Simulation summary

## HfV3N2 in No. 38
SevenNet-l3i5 (machine-learned potential) results
remark: without LO-TO splitting
top optical phonon: 536 cm⁻¹

## Ba2CuNiGe6 in No. 38
GGA-PBEsol results
remark: without LO-TO splitting
top optical phonon: 219 cm⁻¹